Computed values

| crystal | space group | case | method | remark | result |
|---|---|---|---|---|---|
| TaRh2 | P2_1/m | - | r2SCAN+D3(BJ)-ATM | - | mean atomic volume 14.9 Å³ per atom |
| KPbSb | P6_3mc | - | DFT (PBEsol) | doubtful: the gap is so narrow that the bands may be inverted | conduction-band effective mass 0.23 m₀ |
| Sc2ZnTiO6 | R-3 | - | DFT (PBEsol) | - | elastic tensor component C13 82.56 GPa; elastic tensor component C33 223.5 GPa; elastic tensor component C44 61.62 GPa; Poisson's ratio νH in the Hill approximation 0.311; longitudinal sound velocity vl (polycrystalline) 7.363 km s⁻¹; transverse sound velocity vt of the polycrystalline aggregate 3.853 km s⁻¹ |
| Cd4AsP7 | P2 | - | DFT (r2SCAN) | - | average distance between As and its 4 nearest neighbours 2.522 Å; average distance between P and its 4 nearest neighbours 2.427 Å |
| Y2PtAu | Amm2 | - | DFT-LDA | doubtful: it includes the strain energy of another functional's geometry | formation energy -1.08 eV per atom |
| HfCuGe | P6_3/mmc | - | DFT (PBEsol) | without LO-TO splitting | maximum zone-center phonon frequency (no LO-TO splitting) 274 1/cm |
| ZrMo2N | P4/nmm | - | PET-MAD-S 1.6 (machine-learned potential) | - | mean atomic volume 14.1 Å³ per atom |
| LaGaSe2 | Pmn21 | - | PET-OMat-S (machine-learned potential) | - | formation energy -1.39 eV per atom |
| Mg2Sc2N2SO | I4/mmm | - | DFT (PBEsol) | - | conduction-band effective mass 0.25 m₀ |
| Co2AlGe2 | P-3m1 | +1% biaxial strain in the (0001) plane | DFT (r2SCAN) | - | DOS near EF (about ±0.2 eV) 0.373 states/eV per atom; strain-induced change in total energy 1.939 meV per atom; average in-plane stress (tensile positive) 2.463 GPa |
| Ga3AlN2Sb2 | Cmm2 | - | revTPSS | - | DOS near EF (about ±0.4 eV) 0.263 states/eV per atom |
| GePtS3Se | C2/m | - | DFT (r2SCAN) | - | frequency of the lowest Γ-point optical mode (negative values denote imaginary frequencies) 89.00 1/cm; average lattice thermal conductivity at room temperature 12.49 W/m·K; directionally averaged lattice thermal conductivity at room temperature without isotope scattering 12.77 W/m·K |
| Ni2Pd7 | Fmmm | - | DFT (PBEsol) | - | calculated band gap Eg 0.00 eV |
| Na2YSbO4 | P2/m | - | SevenNet-l3i5 (machine-learned potential) | - | formation energy -2.01 eV per atom |
| VPd2Zn | P4/mmm | on the lattice of VPd2Au | mBEEF | - | DOS near EF (about ±0.2 eV) 0.595 states/eV per atom; ⟨vF⟩ 4.377 10⁵ m/s |
| Sc4Ga3N7 | R3m | - | HISS | - | calculated band gap Eg 2.28 eV |
| Pt3Au2 | P-3m1 | - | DFT (r2SCAN) | - | DOS near EF (about ±0.2 eV) 0.892 states/eV per atom; intraband plasma frequency ωp (isotropic average) 7.037 eV; Drude ħω_p (ab-plane component) 7.514 eV; ħω_p,c 5.968 eV; ρ0λ averaged over transport directions 6.450 10⁻¹⁶ Ω m²; basal-plane ρλ 5.744 10⁻¹⁶ Ω m² |
| TaNb2Mo5 | I4/mmm | - | DFT (r2SCAN) | - | a 4.527 Å; cell parameter along the c axis 12.81 Å; ρ_calc 10.71 g/cm^3; mean nearest-neighbour (NN) spacing 2.766 Å; shortest Ta–neighbor distance in the first coordination shell 2.763 Å; d_max from Ta to its first coordination shell 2.763 Å |
| Hf2SnS2Se4 | P3m1 | - | DFT-LDA | doubtful: the gap is so narrow that the bands may be inverted | directionally averaged hole effective mass (harmonic mean) 0.250 m₀ |
| Cs2MgPbSeS3 | Cm | - | SevenNet-l3i5 (machine-learned potential) | - | formation energy -0.87 eV per atom |
| ordered AlAs0.5Sb0.5 | Pmm2 | - | DFT (PBEsol) | doubtful | static dielectric constant ε0 12.9 |
| In2TeSe | Cm | - | HSE06+D3 | - | mean atomic volume 33.4 Å³ per atom |
| α′-Ag3In | Pm-3m | +1% uniaxial strain along [111], other dimensions held | LAK | - | DOS near EF (about ±0.2 eV) 0.318 states/eV per atom; ⟨vF⟩ 12.18 10⁵ m/s |
| Au3AsTe4 | I-42m | - | DFT (r2SCAN) | - | a 6.280 Å; cell parameter along the c axis 12.44 Å; ρ_calc 7.961 g/cm^3; mean nearest-neighbour (NN) spacing 2.706 Å; shortest As–neighbor distance in the first coordination shell 2.724 Å; d_max from As to its first coordination shell 2.724 Å |
| rock-salt titanium carbide | - | -1% uniaxial strain along [111] | PET-MAD-S 1.6 (machine-learned potential) | - | frequency of the lowest Γ-point optical mode (negative values denote imaginary frequencies) 473.4 1/cm |
| Ta2Nb2CN | P3m1 | -1% biaxial strain in the (11-20) plane | AM05 | - | mean atomic volume 13.3 Å³ per atom |
| CuSbSe | Pmn2_1 | - | hybrid DFT (HSE06) | - | DOS near EF (about ±0.2 eV) 0.295 states/eV per atom |
| Au2InSn3 | P-4m2 | - | MS2 | - | mean atomic volume 24.1 Å³ per atom |
| SnPbGe3Si3 | Pm | - | hybrid DFT (HSE06) | - | calculated minimum direct energy gap 0.261 eV |
| HfNbGaC | P-3m1 | - | MS-PBEl | - | formation energy -0.70 eV per atom |
| TeO3 (tellurium trioxide) | P6_322 | - | PET-OMAD-S (machine-learned potential) | - | average lattice thermal conductivity at room temperature 28.02 W/m·K; lattice thermal conductivity κ⊥ (normal to c) at room temperature 19.84 W/m·K; κL,c(300 K) 44.40 W/m·K; directionally averaged lattice thermal conductivity at room temperature without isotope scattering 29.05 W/m·K |
| In4GaAsSb4 | Imm2 | at 1.5 GPa | DFT (r2SCAN) | - | d_max from In to its first coordination shell 2.793 Å; volumetric strain -2.941 % |